rVV10 run on TiSe3 (P21/m) finished: V/N = 22.5 Å3/atom